Simulation summary

RuAl5 (P-3m1) by HSE06 => theoretical VBM–CBM gap 0.00 eV
AuCuHgSiS4 (I-4) by HSE06 => theoretical VBM–CBM gap 1.20 eV
Cd2Sn2ZnSe5 (R3m) by Hartree-Fock (remark: doubtful: it relaxed to a cell whose proportions differ from the given one's by over 8%) => theoretical VBM–CBM gap 4.65 eV
CrRh4 (I4/m), [100] axis strained uniaxially by -1% by MGGAC => theoretical VBM–CBM gap 0.00 eV
NbSnPtS6 (P3m1) by LDA => theoretical VBM–CBM gap 0.00 eV
Al4S4TeSe (Imm2) by HSE06 => theoretical VBM–CBM gap 3.50 eV
Ni2C (I4/mcm) by AM05 => theoretical VBM–CBM gap 0.00 eV
HfSnS4 (P3m1), under biaxial strain of +1.5% in the (0001) plane, other dimensions fixed by PBE0-1/3 => theoretical VBM–CBM gap 3.24 eV
BaGa2O4 (P6322), on the lattice of BaAl2O4 by LDA => theoretical VBM–CBM gap 3.09 eV
TaAl2W3 (P4/mmm) by HSE06 => theoretical VBM–CBM gap 0.00 eV
3R delafossite YCuO2 by PBEsol+U => theoretical VBM–CBM gap 3.05 eV; vs lab value: YCuO2 (phase not stated): optical gap = 3.5 eV
Sn4GeSeTe4 (R3m) by HSE06 => theoretical VBM–CBM gap 0.42 eV
Pt2Cl5F3 (Cm) by GW (G0W0@r2SCAN) => theoretical VBM–CBM gap 2.23 eV
CaNi2LiZn2 (P-3m1) by PBEsol => theoretical VBM–CBM gap 0.00 eV
wurtzite beryllium telluride, under biaxial strain of +2.4% in the (0001) plane, other dimensions fixed by N12-SX => theoretical VBM–CBM gap 2.95 eV; vs lab value: unstrained BeTe (F-43m): band gap = 2.8 eV (indirect)
LiZnSbO4 (I-4) by r2SCANh => theoretical VBM–CBM gap 3.43 eV
ZnZrRh (P4/nmm) by HSEsol => theoretical VBM–CBM gap 0.00 eV
CaAuGe (P-6m2) by M06-SX => theoretical VBM–CBM gap 0.00 eV
Sr2BaCd (P4mm) by HSE06 => theoretical VBM–CBM gap 0.00 eV
AgLaF4 (P4/mmm) by DD-RSH-CAM => theoretical VBM–CBM gap 7.85 eV
CuNi5B6 (Cm) by HSE06 => theoretical VBM–CBM gap 0.00 eV
Fe2Zn2OS3 (C222) by HSE06 (remark: doubtful) => theoretical VBM–CBM gap 2.16 eV
La3As2Bi (P-3m1), same cell size and shape as Y3As2Bi by LDA+U => theoretical VBM–CBM gap 0.00 eV
Al2Ga2AsSb3 (Pmm2) by HSE12 => theoretical VBM–CBM gap 1.13 eV